Computed values

Task: estimate the PET-OMat-S (machine-learned potential) result for BaMg2AgAl [I4mm].
Answer: shear modulus (Hill average) 8.56 GPa, Young's modulus (Hill average) 23.59 GPa, elastic constant C11 46.88 GPa, elastic constant C12 23.19 GPa, elastic constant C13 30.35 GPa and elastic constant C33 32.60 GPa

Task: estimate the r2SCAN result for Al3BP4 [No. 115].
Answer: shear modulus (Hill average) 61.61 GPa, Young's modulus (Hill average) 153.8 GPa, elastic constant C11 187.6 GPa, elastic constant C12 35.72 GPa and elastic constant C13 71.29 GPa

Task: estimate the PBEsol result for Cu2InAlSe4 [I-42m].
Answer: shear modulus (Hill average) 25.49 GPa, Young's modulus (Hill average) 68.02 GPa, elastic constant C11 89.14 GPa, elastic constant C12 59.36 GPa, elastic constant C13 57.27 GPa and elastic constant C33 89.05 GPa

Q: What does MACE-MPA-0 (machine-learned potential) give for BiCa4TeSBr [No. 119]?
A: The shear modulus (Hill average) is 22.55 GPa, the Young's modulus (Hill average) is 56.00 GPa, the highest zone-centre vibration of the computed cell is 199.8 cm⁻¹, the energy of mixing from Ca4BiTe2Br and Ca4BiS2Br in the I4/mmm structure is 3.085 meV/atom, the Poisson's ratio (Hill average) is 0.241 and the longitudinal speed of sound in a polycrystal is 3.985 km/s.

Task: estimate the PBEsol result for HfAg2Cl6 [No. 148].
Answer: shear modulus (Hill average) 6.25 GPa, Young's modulus (Hill average) 16.44 GPa, elastic constant C11 20.53 GPa, elastic constant C12 11.21 GPa and elastic constant C13 9.77 GPa

Task: estimate the PBEsol result for Hg3CdZn2O6 [No. 1].
Answer: shear modulus (Hill average) 12.35 GPa, Young's modulus (Hill average) 35.63 GPa, highest zone-centre vibration of the computed cell 501.6 cm⁻¹, energy of mixing from ZnCd2O3 and ZnHg2O3 in the Cc structure 3.131 meV/atom, Poisson's ratio (Hill average) 0.442 and longitudinal speed of sound in a polycrystal 3.700 km/s

Task: estimate the r2SCAN result for magnesium germanium arsenide [No. 122].
Answer: shear modulus (Hill average) 29.46 GPa, Young's modulus (Hill average) 75.98 GPa, elastic constant C11 92.61 GPa, elastic constant C12 44.29 GPa, elastic constant C13 48.78 GPa and elastic constant C33 74.71 GPa

Q: What does MACE-MPA-0 (machine-learned potential) give for HgNiRhCd [No. 216]?
A: The shear modulus (Hill average) is 27.92 GPa, the Young's modulus (Hill average) is 77.89 GPa, the elastic constant C11 is 129.2 GPa, the elastic constant C12 is 121.0 GPa, the elastic constant C44 is 74.68 GPa and the Poisson's ratio (Hill average) is 0.395.

Q: What does MACE-MPA-0 (machine-learned potential) give for Al7Co [No. 10]?
A: The shear modulus (Hill average) is 32.72 GPa, the Young's modulus (Hill average) is 87.90 GPa, the Poisson's ratio (Hill average) is 0.343, the longitudinal speed of sound in a polycrystal is 6.339 km/s, the transverse speed of sound in a polycrystal is 3.098 km/s and the elastic Debye temperature is 419.3 K.

Task: estimate the MACE-MPA-0 (machine-learned potential) result for Zn4CaO5 [No. 139].
Answer: shear modulus (Hill average) 61.58 GPa, Young's modulus (Hill average) 161.1 GPa, elastic constant C11 209.6 GPa, elastic constant C12 73.02 GPa, elastic constant C13 116.9 GPa and elastic constant C33 250.8 GPa

Q: What does PET-OMAD-S (machine-learned potential) give for AgCuAl2 [Pmmm]?
A: The shear modulus (Hill average) is 40.56 GPa, the Young's modulus (Hill average) is 108.2 GPa, the Poisson's ratio (Hill average) is 0.333, the longitudinal speed of sound in a polycrystal is 5.024 km/s, the transverse speed of sound in a polycrystal is 2.512 km/s and the elastic Debye temperature is 343.6 K.

Q: What does PET-OMat-S (machine-learned potential) give for In4Cd3ZnMg4 [No. 215]?
A: The shear modulus (Hill average) is 11.77 GPa, the Young's modulus (Hill average) is 32.33 GPa, the highest zone-centre vibration of the computed cell is 192.2 cm⁻¹, the energy of mixing from MgZnIn and MgCdIn in the F-43m structure is 0.679 meV/atom, the Poisson's ratio (Hill average) is 0.373 and the longitudinal speed of sound in a polycrystal is 3.312 km/s.

Q: What does PET-OMat-S (machine-learned potential) give for In2ZnLa [No. 123]?
A: The shear modulus (Hill average) is 25.27 GPa, the Young's modulus (Hill average) is 64.58 GPa, the elastic constant C11 is 72.18 GPa, the elastic constant C12 is 34.31 GPa, the elastic constant C13 is 35.22 GPa and the elastic constant C33 is 83.20 GPa.

Task: estimate the MACE-MPA-0 (machine-learned potential) result for Ga3In2P3Te3 [No. 25].
Answer: shear modulus (Hill average) 21.74 GPa, Young's modulus (Hill average) 56.38 GPa, Poisson's ratio (Hill average) 0.297, longitudinal speed of sound in a polycrystal 3.869 km/s, transverse speed of sound in a polycrystal 2.080 km/s and elastic Debye temperature 229.1 K

Task: estimate the PBEsol result for SnSi11 [Pmm2].
Answer: shear modulus (Hill average) 54.60 GPa, Young's modulus (Hill average) 135.4 GPa, Poisson's ratio (Hill average) 0.240, Vickers hardness (empirical estimate) 8.245 GPa, longitudinal speed of sound in a polycrystal 7.537 km/s and transverse speed of sound in a polycrystal 4.408 km/s

Q: What does PET-OMat-S (machine-learned potential) give for ThNa2As2 [No. 164]?
A: The shear modulus (Hill average) is 26.79 GPa, the Young's modulus (Hill average) is 66.25 GPa, the elastic constant C11 is 93.12 GPa, the elastic constant C12 is 27.16 GPa, the elastic constant C13 is 25.61 GPa and the elastic constant C33 is 50.42 GPa.

Task: estimate the PET-OMAD-S (machine-learned potential) result for NbHfCN [No. 123].
Answer: shear modulus (Hill average) 155.8 GPa, Young's modulus (Hill average) 389.4 GPa, elastic constant C11 492.6 GPa, elastic constant C12 210.5 GPa, elastic constant C13 100.8 GPa and elastic constant C33 529.8 GPa

Task: estimate the SevenNet-0 (machine-learned potential) result for AlGaInN3 [No. 8].
Answer: shear modulus (Hill average) 81.56 GPa, Young's modulus (Hill average) 209.9 GPa, Poisson's ratio (Hill average) 0.287, Vickers hardness (empirical estimate) 12.31 GPa, longitudinal speed of sound in a polycrystal 7.002 km/s and transverse speed of sound in a polycrystal 3.830 km/s

Task: estimate the PET-MAD-S 1.6 (machine-learned potential) result for VGeP [No. 129].
Answer: shear modulus (Hill average) 104.3 GPa, Young's modulus (Hill average) 255.2 GPa, elastic constant C11 279.8 GPa, elastic constant C12 116.9 GPa, elastic constant C13 61.42 GPa and elastic constant C33 344.9 GPa

Q: What does SevenNet-0 (machine-learned potential) give for BiK2O3F [No. 107]?
A: The shear modulus (Hill average) is 24.76 GPa, the Young's modulus (Hill average) is 62.66 GPa, the elastic constant C11 is 107.3 GPa, the elastic constant C12 is 22.24 GPa, the elastic constant C13 is 23.97 GPa and the elastic constant C33 is 59.75 GPa.

Q: What does MACE-MPA-0 (machine-learned potential) give for SnAu3Ag [No. 8]?
A: The shear modulus (Hill average) is 11.05 GPa, the Young's modulus (Hill average) is 31.89 GPa, the highest zone-centre vibration of the computed cell is 113.0 cm⁻¹, the energy of mixing from Ag4Sn and Au4Sn in the I4/m structure is -27.68 meV/atom, the Poisson's ratio (Hill average) is 0.443 and the longitudinal speed of sound in a polycrystal is 2.763 km/s.

Task: estimate the PBEsol result for ZrLiKF6 [No. 149].
Answer: shear modulus (Hill average) 12.19 GPa, Young's modulus (Hill average) 31.55 GPa, elastic constant C11 49.55 GPa, elastic constant C12 22.26 GPa and elastic constant C13 15.66 GPa

Q: What does r2SCAN give for D03 YMg3?
A: The shear modulus (Hill average) is 29.65 GPa, the Young's modulus (Hill average) is 72.36 GPa, the elastic constant C11 is 63.67 GPa, the elastic constant C12 is 32.79 GPa, the elastic constant C44 is 45.81 GPa and the Poisson's ratio (Hill average) is 0.220.

Task: estimate the PET-MAD-S 1.6 (machine-learned potential) result for HfPtPdCu [I-4m2].
Answer: shear modulus (Hill average) 66.81 GPa, Young's modulus (Hill average) 177.9 GPa, elastic constant C11 221.1 GPa, elastic constant C12 162.8 GPa, elastic constant C13 133.4 GPa and elastic constant C33 286.7 GPa

Task: estimate the PET-OMat-S (machine-learned potential) result for SnNi2Ag [No. 123].
Answer: shear modulus (Hill average) 42.06 GPa, Young's modulus (Hill average) 114.0 GPa, elastic constant C11 191.7 GPa, elastic constant C12 81.00 GPa, elastic constant C13 119.5 GPa and elastic constant C33 155.2 GPa

Task: estimate the MACE-MPA-0 (machine-learned potential) result for OsNbSb [No. 216].
Answer: shear modulus (Hill average) 70.12 GPa, Young's modulus (Hill average) 190.0 GPa, elastic constant C11 303.0 GPa, elastic constant C12 175.6 GPa, elastic constant C44 74.77 GPa and Poisson's ratio (Hill average) 0.355

Q: What does PBEsol give for Zn4SeTe3 [Pmm2]?
A: The shear modulus (Hill average) is 25.11 GPa, the Young's modulus (Hill average) is 65.11 GPa, the Poisson's ratio (Hill average) is 0.296, the longitudinal speed of sound in a polycrystal is 3.909 km/s and the transverse speed of sound in a polycrystal is 2.103 km/s.

Q: What does PET-OMat-S (machine-learned potential) give for CoKTe2 [No. 160]?
A: The shear modulus (Hill average) is 19.34 GPa, the Young's modulus (Hill average) is 49.38 GPa, the elastic constant C11 is 69.49 GPa, the elastic constant C12 is 23.39 GPa, the elastic constant C13 is 22.70 GPa and the elastic constant C33 is 56.25 GPa.

Q: What does PET-OMAD-S (machine-learned potential) give for Al2MgSrGe2 [No. 164]?
A: The shear modulus (Hill average) is 28.11 GPa, the Young's modulus (Hill average) is 70.59 GPa, the elastic constant C11 is 96.02 GPa, the elastic constant C12 is 56.45 GPa, the elastic constant C13 is 16.10 GPa and the elastic constant C33 is 77.67 GPa.

Task: estimate the PET-MAD-S 1.6 (machine-learned potential) result for Mg2Cd4SeTe5 [P3m1].
Answer: shear modulus (Hill average) 12.55 GPa, Young's modulus (Hill average) 33.95 GPa, elastic constant C11 58.99 GPa, elastic constant C12 29.04 GPa, elastic constant C13 26.24 GPa and elastic constant C33 64.14 GPa

Task: estimate the PET-OMat-S (machine-learned potential) result for InAl4Sb5 [R3m].
Answer: shear modulus (Hill average) 24.78 GPa, Young's modulus (Hill average) 62.86 GPa, elastic constant C11 82.08 GPa, elastic constant C12 29.11 GPa, elastic constant C13 23.51 GPa and elastic constant C33 91.10 GPa

Task: estimate the PBEsol result for CuAuF6 [No. 148].
Answer: shear modulus (Hill average) 19.03 GPa, Young's modulus (Hill average) 45.76 GPa, elastic constant C44 24.79 GPa, transverse speed of sound in a polycrystal 1.859 km/s and elastic Debye temperature 252.9 K